First-principles data

gaseous Ni(CO)2(NCMe), name: (acetonitrile)dicarbonylnickel by r2SCAN-D4//ωB97X-D3(BJ) (remark: not checked against measurements; the double hybrid and the other functionals disagree) -> ionisation energy (vertical) 7.42 eV, ionization energy (adiabatic) 7.17 eV
SiCl adsorbed on Si-terminated CoSi2(111) by rev-vdW-DF2 (remark: this method missed its lab check) -> ΔEf (vs. SiH₄(g), HCl(g), H₂(g)) -1.47 eV
an isolated pair of neutral Rh and Xe atoms, lowest electronic state found, relative to the separate atoms by scalar-relativistic Hartree-Fock (remark: not checked against measurements) -> interaction energy ΔE_int at 0.8 Å 687.6 eV, interaction energy ΔE_int at 0.9 Å 439.5 eV, interaction energy ΔE_int at 1 Å 285.8 eV, interaction energy ΔE_int at 1.1 Å 184.5 eV, interaction energy ΔE_int at 1.2 Å 120.0 eV, interaction energy ΔE_int at 1.3 Å 79.22 eV
gas-phase dissociation AsH2Me → AsHMe + H by B2GP-PLYP-D3(BJ)//ωB97X-D3(BJ) (remark: not checked against measurements) -> bond strength (BDE, 0 K) 3.00 eV
α-cristobalite SiO₂(101) slab with 4.9 Si-H terminations per nm² of surface, MoCl5 adsorbed, cell footprint 1.63 nm² by transition-state theory on optB88-vdW//r2SCAN+rVV10 (remark: not checked against measurements) -> log10[k_des,mol (s⁻¹)] at 150 °C 11.0, log10[k_des,mol (s⁻¹)] at 250 °C 12.1, log10[k_des,mol (s⁻¹)] at 350 °C 12.9
gaseous Ir(OH2), name: aquairidium by ωB97M-V//ωB97X-D3(BJ) (remark: not checked against measurements; a ground state's spin is unsure) -> electron affinity (adiabatic, anion in loosely held pieces) 1.54 eV
rutile-type TiO₂ with 1 Ge substituted for Ti per 8 formula units, film orientation: (001), biaxial strain: +2%, space group: C2/m, axes: ideal rutile cell with a ≤ b by DFT (LDA) (remark: not checked against measurements; functionals disagree on whether it's polar; undoped rutile TiO2 comes out much too soft; includes local shifts around the defects) -> P_ion (formal charges) 0.0 μC/cm²
Σ25(430)[001] symmetric tilt GB in fcc Au by DFT (r2SCAN) (remark: not checked against measurements) -> Griffith work of fracture of the perfect crystal on the boundary planes 2.23 J m⁻²
silicon-doped wurtzite Al₀.₇₅Sc₀.₂₅N (12.5% of the cation sites) with 4.17% compensating cation vacancies, single-domain, fully relaxed Al₂₈Sc₁₂Si₆N₄₈ supercell, one special quasi-random structure by hybrid DFT (HSE06) (remark: not checked against measurements) -> piezoelectric coefficient e33 2.30 C m⁻², piezoelectric coefficient e31 -0.53 C m⁻², piezoelectric coefficient e15 -0.22 C m⁻², effective piezoelectric stress coefficient e31,f of a clamped film -1.60 C m⁻²
ZnSe, v_{Se}–Hᵢ, charge +1, C2v symmetry, local vibrational mode: the 3rd highest of 3, a bend or wag of H across its bonds to Zn and Zn by RPBE at r2SCAN's lattice -> harmonic vibrational frequency (64-site supercell, single k-point) 564 cm-1
(0001)-oriented wurtzite-type GaN between N-terminated WN(0001) electrodes at zero bias, single-domain film of 8 cation layers, abrupt interfaces, NiAs-type WN coherently strained to the film by PBEsol in Quantum ESPRESSO on r2SCAN+rVV10 geometries (remark: the same calculation in HSE06 missed its lab check; an electrode reconstructed; in GaN, electron barriers came out too high and hole barriers too low) -> Φn (P pointing away from the interface) 1.23 eV, electron injection barrier at the electrode to which the polarization points 1.31 eV, p-type Schottky barrier with polarisation pointing away from the interface 0.71 eV, φBp at the interface where P points from the film into the electrode 0.63 eV
decomposition of surface-bound SiI₂N(CH₃)₂ to surface-bound N(CH₃)₂ and SiI₂ on silicon-terminated tetragonal WSi₂(112) by harmonic transition-state theory on rev-vdW-DF2 (remark: this method missed its lab check on barriers; a pose with a barely broken bond is lower) -> log₁₀(k_−1/s⁻¹), reverse step, per site with θ = 1 for each reacting adsorbate, T = 300 °C 10.1
*CH₂CCH₂ + *O → *CH₂CCH + *OH on Ru(101̄1) by optB88-vdW//rev-vdW-DF2 (remark: the same calculation in rev-vdW-DF2 missed its lab check) -> activation energy relative to the separately adsorbed reactants 1.21 eV
one Ru atom on free-standing graphene with a divacancy whose 4 rim atoms each carry one H, where it lands, in a periodic sheet of 74 atoms by r2SCAN+rVV10 -> work function Φ from the vacuum level on the atom's side 3.92 eV
bare Si(100) slab with buckled Si–Si dimers in p(2×2) periodicity, GeCl4 adsorbed, cell footprint 1.18 nm² by rev-vdW-DF2//r2SCAN+rVV10 (remark: this method missed its lab check on desorption; a lower, reacted state exists) -> non-dissociative adsorption energy (negative if bound) -0.46 eV
helium–xenon neutral-atom pair in isolation, lowest state identified, spin-unrestricted SCF by scalar-relativistic r2SCAN -> twice the total spin projection (2S_z) at 0.7 Å 0.00, twice the total spin projection (2S_z) at 0.8 Å 0.00, twice the total spin projection (2S_z) at 0.9 Å 0.00, twice the total spin projection (2S_z) at 1 Å 0.00, twice the total spin projection (2S_z) at 1.1 Å 0.00, twice the total spin projection (2S_z) at 1.2 Å 0.00
a-InGaZnO (In:Ga:Zn = 3:1:2), O atom (bonded to 1 In, 2 Ga and 1 Zn at 1.94 to 2.19 Å), quenched sample no. 2, free of defects by DFT (r2SCAN) (remark: such values missed their lab check; a learned potential made the glass) -> ¹⁷O quadrupole coupling constant (C_Q) -3.20 MHz, quadrupole asymmetry parameter η 0.26
antipolar orthorhombic (Pbca) ZrO2 with Ge on 9.38% of the cation sites, stress-free, one quasi-random Zr29Ge3O64 cell by r2SCAN+rVV10 -> average Bader charge of Ge 2.49 e, average Bader charge of Zr 2.69 e, average Bader charge of O -1.34 e
gas-phase reaction Zn(OMe)2 + H2S → Zn(OMe)(SH) + MeOH by transition-state theory on CCSD(T)//PBE0-D3(BJ) (remark: not checked against measurements; the reactants first form a complex; the barrier from the reactants' complex may be much higher) -> log10 of the pseudo-first-order rate constant in s⁻¹ at 100 Pa of co-reactant and 200 °C 4.9, log10 of the pseudo-first-order rate constant in s⁻¹ at 100 Pa of co-reactant and 300 °C 4.5, log10 of the pseudo-first-order rate constant in s⁻¹ at 100 Pa of co-reactant and 400 °C 4.3
S vacancy in the near-interface region of amorphous SiO₂ on a single MoS₂ layer, 1.5 Å into the monolayer MoS2 from interface 1, total charge 0, reaction: the S vacancy + H2 → 2 H on its cations by RPBE (remark: one path at one site in one model; not checked against measurements) -> energy change from the isolated neutral site and gaseous H₂ to the initial state 0.09 eV, relative energy of the transition state (zero: separated neutral site and H₂ gas molecule) 1.03 eV, energy of the final state with respect to the neutral site plus free H₂ 0.22 eV
the gas-phase ion-pair formation e⁻ + pyridazine → C4H3N2⁺ (SMILES [c]1ccnnc1) + H⁻ + e⁻ by B2GP-PLYP-D3(BJ)//ωB97X-D3(BJ) (remark: not checked against measurements) -> 0 K thermochemical limit for the reaction 12.65 eV
B2 RuAl, Ni_{Al} by DFT-PBEsol (remark: not checked against measurements) -> diagonal component of the isotropic elastic dipole tensor, P11 = P22 = P33 (positive for lattice expansion) -3.4 eV
pristine Mo(110), N atom (in C2H6N; bonded to 2 C, and to 2 Mo of the surface) of reacted Ta(NMe2)5 (split into C8H24N4Ta (on Mo) and C2H6N (on Mo)), surface coverage 0.89 nm⁻² by RPBE ΔSCF on r2SCAN+rVV10 geometries (remark: not checked against measurements; other products may be lower) -> N 1s photoemission binding-energy shift ΔEb from N bonded to 2 C and Ta in gas-phase PDMAT (averaged over the molecule's inequivalent atoms of this type), corrected by adding the surface's pre-adsorption work function 0.17 eV
clean m-ZrO₂(1̄11), etch step SF6(g) → F (on 1 Zr) + F (on 2 Zr) + SF4 (on 1 Zr), where the SF4 is held only through its F, with no bond from its S to the surface (SF6 breaking its S-F bond), simulation cell with a 1.33 nm² cross-section parallel to the surface by transition-state theory on r2SCAN+rVV10 (remark: not checked against measurements; its electronic state is in doubt; the path was followed in a higher electronic state) -> lg(r/s⁻¹) per free surface site at 25 °C, starting from the gas at a pressure of 1 Torr -14.4, lg(r/s⁻¹) per free surface site at 250 °C, starting from the gas at a pressure of 1 Torr -6.4, lg(r/s⁻¹) per free surface site at 600 °C, starting from the gas at a pressure of 1 Torr -1.8, log10 of the first-order rate constant in s⁻¹ for reaction of the adsorbed reactant at 25 °C -10.6, log10 of the first-order rate constant in s⁻¹ for reaction of the adsorbed reactant at 250 °C 0.1, log10 of the first-order rate constant in s⁻¹ for reaction of the adsorbed reactant at 600 °C 5.9